First-principles data

With HSE06, as a correction to r²SCAN+rVV10, we obtain for the (101) surface of Sr3Al2P4 (space group C2/c) a HSE06-calculated ionization energy (IE) of 4.04 eV and an EA (HSE06, most stable surface) of 2.09 eV.

With r²SCAN+rVV10, we obtain for As4Te4 (space group P21/c) a volume per atom of 30.3 Å³ per atom.

Calculations on triclinic Fe4Ni3 (space group P-1) with r²SCAN+rVV10 yield a maximum local magnetic moment of 2.92 Bohr magnetons, a net magnetization of 1.98 T, an unsigned degree of spin polarisation at EF of 60 % and a min(E_non-FM) − EFM of 51 meV per magnetic atom.

With r²SCAN+rVV10, we obtain for monoclinic Li6V2O7 (space group C2/c) a bulk elastic modulus of 131 GPa.